[DFT-PBEsol] Ag₂H₂F₅ (100) (Immm), thickness t = 5.3 Å: surface energy = 0.35 J/m²
[DFT-HSE06] Sc₂TiZn₃ (110) (P4/mmm), thickness t = 13.7 Å: work function = 3.96 eV
[DFT-HSE06] Rb₂NiBr₄Cl₂ (101) (I4/mmm), thickness t = 11.6 Å (remark: doubtful: this k-mesh is coarse for a metal): ionization potential = 6.61 eV
[DSH] chalcopyrite copper gallium telluride, Ru replacing Ga (Ru_Ga), 1/10 substitution: net spin moment of the cell = 1 μB, largest spin moment on one atom = 1.124 μB